We ran GGA-PBEsol on RbAlAsH (No. 186) and found that its hole conductivity effective mass (directional harmonic mean) is 0.356 mₑ, its GH is 23.22 GPa, its E_VRH is 57.31 GPa, its stiffness matrix element C11 is 78.23 GPa and its stiffness matrix element C12 is 30.11 GPa.